Calculated properties

We ran r2SCAN+rVV10 on Cs₂CdI₂Cl₂ in I4/mmm, #139 and found that its density of states effective mass for electrons is 0.45 m_e, its electron effective density of states (Nc) at room temperature is 7.6e+18 cm⁻³, its energy offset of the second conduction band from the first is 2.63 eV, its hole effective mass is 3.1 m_e, its hole DOS effective mass is 10 m_e and its valence-band effective DOS at room temperature is 8e+20 cm⁻³. We ran r²SCAN on LiTiPdGa in F-43m and found that its density of states effective mass for electrons is 5.0 m_e, its electron effective density of states (Nc) at room temperature is 2.8e+20 cm⁻³, its energy offset of the second conduction band from the first is 0.26 eV, its hole effective mass is 1.1 m_e, its hole DOS effective mass is 5.9 m_e and its valence-band effective DOS at room temperature is 3.6e+20 cm⁻³. We ran r²SCAN on BaZn₂(BO₃)₂ in P1̄, #2 and found that its density of states effective mass for electrons is 0.51 m_e, its electron effective density of states (Nc) at room temperature is 9.2e+18 cm⁻³, its energy offset of the second conduction band from the first is 2.26 eV, its hole effective mass is 3.8 m_e, its hole DOS effective mass is 7.1 m_e and its valence-band effective DOS at room temperature is 4.7e+20 cm⁻³. We ran r²SCAN on RbPuNbO6 in C2 and found that its density of states effective mass for electrons is 17 m_e, its electron effective density of states (Nc) at room temperature is 1.7e+21 cm⁻³, its CB1–CB2 separation within the CBM spin channel is 0.34 eV, its energy separation to the opposite-spin conduction band minimum is 0.45 eV, its hole effective mass is 10 m_e and its hole DOS effective mass is 10 m_e. We ran r²SCAN on LiAgPuO₄ (lithium silver plutonium oxide) in Imma, #74 and found that its density of states effective mass for electrons is 18 m_e, its electron effective density of states (Nc) at room temperature is 2e+21 cm⁻³, its CB1–CB2 separation within the CBM spin channel is 0.00 eV, its hole effective mass is 3.8 m_e, its hole DOS effective mass is 4.6 m_e and its valence-band effective DOS at room temperature is 2.5e+20 cm⁻³. We ran r2SCAN+rVV10 on Cs2Ag2NpTe4 in C2/m and found that its density of states effective mass for electrons is 4.1 m_e, its electron effective density of states (Nc) at room temperature is 2.1e+20 cm⁻³, its CB1–CB2 separation within the CBM spin channel is 0.00 eV, its hole effective mass is 1.0 m_e, its hole DOS effective mass is 3.0 m_e and its valence-band effective DOS at room temperature is 1.3e+20 cm⁻³. We ran r²SCAN on Li₄(OH)₃I in P2₁/m, #11 and found that its density of states effective mass for electrons is 0.49 m_e, its electron effective density of states (Nc) at room temperature is 8.6e+18 cm⁻³, its energy offset of the second conduction band from the first is 1.25 eV, its hole effective mass is 7.1 m_e, its hole DOS effective mass is 12 m_e and its valence-band effective DOS at room temperature is 1e+21 cm⁻³. When C₄H₂CoN₂O₅S in P2₁, #4 is calculated with r2SCAN+rVV10, the density of states effective mass for electrons is 16 m_e, the electron effective density of states (Nc) at room temperature is 1.6e+21 cm⁻³, the CB1–CB2 separation within the CBM spin channel is 0.03 eV, the hole DOS effective mass is 20 m_e, the valence-band effective DOS at room temperature is 2.2e+21 cm⁻³ and the separation of the two highest valence bands in the VBM spin channel is 0.03 eV. When MgGaVO₄ (magnesium gallium vanadium oxide) in Imma, #74 is calculated with r2SCAN+U, the density of states effective mass for electrons is 4.9 m_e, the electron effective density of states (Nc) at room temperature is 2.7e+20 cm⁻³, the CB1–CB2 separation within the CBM spin channel is 0.00 eV, the hole effective mass is 5.8 m_e, the hole DOS effective mass is 5.5 m_e and the valence-band effective DOS at room temperature is 3.2e+20 cm⁻³. When Al₂O₃ (aluminium oxide) in Pm, #6 is calculated with r²SCAN, the density of states effective mass for electrons is 0.45 m_e, the electron effective density of states (Nc) at room temperature is 7.5e+18 cm⁻³, the energy offset of the second conduction band from the first is 2.43 eV, the hole effective mass is 8.6 m_e, the hole DOS effective mass is 8.8 m_e and the valence-band effective DOS at room temperature is 6.6e+20 cm⁻³. When VP2O4Cl7 in P-1 is calculated with r2SCAN+rVV10, the density of states effective mass for electrons is 11 m_e, the electron effective density of states (Nc) at room temperature is 9e+20 cm⁻³, the energy offset of the second conduction band from the first is 0.02 eV, the hole effective mass is 28 m_e, the hole DOS effective mass is 13 m_e and the valence-band effective DOS at room temperature is 1.2e+21 cm⁻³. We ran r2SCAN+rVV10 on C₁₅H₁₃NO₇S in P1̄, #2 and found that its density of states effective mass for electrons is 9.1 m_e, its electron effective density of states (Nc) at room temperature is 6.9e+20 cm⁻³, its energy offset of the second conduction band from the first is 0.05 eV, its hole effective mass is 6.4 m_e, its hole DOS effective mass is 5.3 m_e and its valence-band effective DOS at room temperature is 3.1e+20 cm⁻³. We ran r2SCAN+rVV10 on CsTiSeS2 in P-1 and found that its density of states effective mass for electrons is 4.1 m_e, its electron effective density of states (Nc) at room temperature is 2.1e+20 cm⁻³, its energy offset of the second conduction band from the first is 0.14 eV, its hole effective mass is 1.6 m_e, its hole DOS effective mass is 3.4 m_e and its valence-band effective DOS at room temperature is 1.6e+20 cm⁻³. When C₁₆H₂₀Cl₂NiO₁₀ in P1̄, #2 is calculated with r2SCAN+rVV10, the density of states effective mass for electrons is 6.5 m_e, the electron effective density of states (Nc) at room temperature is 4.2e+20 cm⁻³, the CB1–CB2 separation within the CBM spin channel is 0.07 eV, the energy separation to the opposite-spin conduction band minimum is 0.15 eV, the hole effective mass is 5.3 m_e and the hole DOS effective mass is 5.6 m_e. We ran r²SCAN on RbK₂IrO₂ (rubidium potassium iridium oxide) in Pnnm, #58 and found that its density of states effective mass for electrons is 25 m_e, its electron effective density of states (Nc) at room temperature is 3.1e+21 cm⁻³, its CB1–CB2 separation within the CBM spin channel is 0.00 eV, its hole DOS effective mass is 38 m_e, its valence-band effective DOS at room temperature is 5.9e+21 cm⁻³ and its separation of the two highest valence bands in the VBM spin channel is 0.00 eV. We ran r²SCAN on Rh₂Sn₃S₃ (rhodium tin sulfide) in R3̄, #148 and found that its density of states effective mass for electrons is 4.8 m_e, its electron effective density of states (Nc) at room temperature is 2.7e+20 cm⁻³, its energy offset of the second conduction band from the first is 0.00 eV, its hole effective mass is 0.25 m_e, its hole DOS effective mass is 0.23 m_e and its valence-band effective DOS at room temperature is 2.9e+18 cm⁻³. We ran r2SCAN+rVV10 on C₁₂H₂₄MnN₆O₈ in P1̄, #2 and found that its density of states effective mass for electrons is 5.5 m_e, its electron effective density of states (Nc) at room temperature is 3.3e+20 cm⁻³, its CB1–CB2 separation within the CBM spin channel is 0.13 eV, its energy separation to the opposite-spin conduction band minimum is 0.04 eV, its hole effective mass is 4.4 m_e and its hole DOS effective mass is 4.3 m_e. When CaAg₂SnF₈ (calcium silver tin fluoride) in P2/m, #10 is calculated with r²SCAN, the density of states effective mass for electrons is 0.57 m_e, the electron effective density of states (Nc) at room temperature is 1.1e+19 cm⁻³, the energy offset of the second conduction band from the first is 3.06 eV, the hole effective mass is 12 m_e, the hole DOS effective mass is 17 m_e and the valence-band effective DOS at room temperature is 1.8e+21 cm⁻³. When C24H24CuN6O8S2 in P-1 is calculated with r2SCAN+rVV10, the density of states effective mass for electrons is 7.6 m_e, the electron effective density of states (Nc) at room temperature is 5.3e+20 cm⁻³, the CB1–CB2 separation within the CBM spin channel is 0.84 eV, the energy separation to the opposite-spin conduction band minimum is 0.86 eV, the hole effective mass is 1.4 m_e and the hole DOS effective mass is 1.2 m_e. We ran r²SCAN on Mg₂InUS₆ (magnesium indium uranium sulfide) in R3, #146 and found that its density of states effective mass for electrons is 0.94 m_e, its electron effective density of states (Nc) at room temperature is 2.3e+19 cm⁻³, its CB1–CB2 separation within the CBM spin channel is 0.42 eV, its energy separation to the opposite-spin conduction band minimum is 0.40 eV, its hole DOS effective mass is 28 m_e and its valence-band effective DOS at room temperature is 3.7e+21 cm⁻³. We ran r²SCAN on KCu4(PO4)3 in P-1 and found that its density of states effective mass for electrons is 18 m_e, its electron effective density of states (Nc) at room temperature is 1.9e+21 cm⁻³, its CB1–CB2 separation within the CBM spin channel is 0.04 eV, its energy separation to the opposite-spin conduction band minimum is 0.00 eV, its hole effective mass is 23 m_e and its hole DOS effective mass is 12 m_e. We ran r2SCAN+U on Li₄ZnFeO₆ (lithium zinc iron oxide) in C2, #5 and found that its density of states effective mass for electrons is 12 m_e, its electron effective density of states (Nc) at room temperature is 1e+21 cm⁻³, its CB1–CB2 separation within the CBM spin channel is 1.13 eV, its hole effective mass is 8.5 m_e, its hole DOS effective mass is 12 m_e and its valence-band effective DOS at room temperature is 9.9e+20 cm⁻³. When CaBi₂ScO₆ (calcium bismuth scandium oxide) in R3, #146 is calculated with r²SCAN, the density of states effective mass for electrons is 0.64 m_e, the electron effective density of states (Nc) at room temperature is 1.3e+19 cm⁻³, the CB1–CB2 separation within the CBM spin channel is 3.75 eV, the energy separation to the opposite-spin conduction band minimum is 3.34 eV, the hole effective mass is 4.7 m_e and the hole DOS effective mass is 3.4 m_e. We ran r2SCAN+rVV10 on Tl₄SiSe₄ in C2/c, #15 and found that its density of states effective mass for electrons is 1.1 m_e, its electron effective density of states (Nc) at room temperature is 3e+19 cm⁻³, its energy offset of the second conduction band from the first is 0.09 eV, its hole effective mass is 1.2 m_e, its hole DOS effective mass is 1.0 m_e and its valence-band effective DOS at room temperature is 2.5e+19 cm⁻³.